Simulation summary

Crystal  Space group  System  Functional  Remark  Result
LiCdInTe3  No. 1  -  MACE-MPA-0 (machine-learned potential)  -  V/N 34.5 Å^3/atom
ZrW2MoSe5S3  No. 6  -  r2SCAN+D3(BJ)  -  formation energy from the elements -0.88 eV per atom
Cr3Si (trichromium silicide)  No. 223  yttrium substituting for chromium, on 1 of 24 sublattice sites  vdW-DF-cx  doubtful: it includes the strain energy of another functional's geometry  substitution energy 3.57 eV
YPSe4  No. 2  2D sheet, layer count 1  r2SCAN+D3(BJ)  -  electron affinity χ 4.45 eV
LiMnF4 (001)  No. 14  13.1 Å thick film  HSE06  -  electron affinity χ 4.67 eV
CdHg3ZnSe5 (100)  No. 44  8.5 Å thick film  HISS  -  calculated VBM–CBM gap 1.81 eV
W2Mo2Co  No. 1  -  r2SCAN  -  a 3.133 Å; lattice parameter b 5.145 Å; lattice parameter c 5.145 Å; density ρ 13.64 g/cm³; mean NN distance 2.658 Å; Co–neighbour distance averaged over the 14 closest atoms 2.867 Å
HfZr2S3Se3  No. 8  2D sheet, 2-layer-thick film  HSE06+D3(BJ)  doubtful  electron affinity χ 4.92 eV
La4FeOsRh2Si8  Cm  -  MACE-MPA-0 (machine-learned potential)  -  bulk elastic modulus 107 GPa
antiferrodistortive strontium titanium oxide  -  vanadium substituting for strontium, on 1 of 8 sublattice sites  PBEsol+DMFT  -  highest long-lived on-site d-electron moment in the paramagnetic (PM) phase 2.949 Bohr magnetons; largest equal-time local magnetic moment of any d shell 3.012 Bohr magnetons
ZrIrCuAl (110)  No. 216  6.6 Å thick film  MS1  -  vacuum work function 3.94 eV
AgCu2Al4 (0001)  No. 166  15.3 Å thick film  r2SCAN  -  mean NN distance 2.633 Å; slab thickness between the outermost nuclei 13.04 Å; closest atom–atom distance 2.530 Å
Ag3In  No. 12  zinc substituting for indium, on 1 of 8 sublattice sites  WC  -  density of states N(E) averaged over approximately EF ± 0.4 eV 0.306 states/eV per atom
NaSnF2Cl  No. 11  -  HISS  -  calculated widest DOS gap near the Fermi level EF 5.078 eV; calculated E_gap (HOMO-LUMO) 5.078 eV
LuAuSi (11-20)  No. 187  8.5 Å thick film  BEEF-vdW  -  density of states N(E) averaged over approximately EF ± 0.2 eV 0.548 states/eV per atom
MgZn2Cd3SeSTe4  No. 8  -  r2SCAN  -  density ρ 5.185 g/cm³; mean NN distance 2.619 Å; a 19.10 Å; lattice parameter b 4.404 Å; lattice parameter c 8.713 Å; β (conventional cell) 103.2 °